Simulation summary

formula & space group & theory & spectral reflectance R(λ) at 450 nm [%] & spectral reflectance R(λ) at 550 nm [%] & spectral reflectance R(λ) at 633 nm [%] & spectral reflectance R(λ) at 650 nm [%] \\
\hline
Ca4ScAg5 & #123 & r2SCAN & 47 & 62 & 67 & 66 \\
V3RhN & Pm-3m & r2SCAN & 59 & 56 & 61 & 61 \\
TiRuPt & #38 & r2SCAN & 63 & 63 & 61 & 61 \\
Sc2Pt2Al3Ge & #8 & r2SCAN & 50 & 52 & 54 & 55 \\
TiTa2V2B6 & #65 & r2SCAN & 46 & 49 & 53 & 54 \\
Hf4AuGa3 & Pmm2 & r2SCAN & 38 & 45 & 52 & 53 \\
La2Pd3P & Fmmm & r2SCAN & 44 & 44 & 48 & 49 \\
La2RhCu4Ga3 & #115 & r2SCAN & 49 & 60 & 63 & 63 \\
Rh3InSnSe2 & #166 & r2SCAN & 40 & 43 & 51 & 53 \\
Nb8PdGe2Sb4 & #121 & r2SCAN & 48 & 52 & 55 & 55 \\
YbAu & #62 & r2SCAN & 48 & 60 & 67 & 67 \\
Ca2IrSi & #38 & r2SCAN & 50 & 51 & 57 & 56 \\
Sc4Ru3Ga & R-3m & r2SCAN & 41 & 41 & 50 & 51 \\
CaRuRhP2 & #119 & r2SCAN & 42 & 51 & 49 & 50 \\
UBe13 & Fm-3c & r2SCAN & 48 & 47 & 48 & 49 \\
Ni2AuSn4 & R-3m & r2SCAN & 64 & 61 & 61 & 62 \\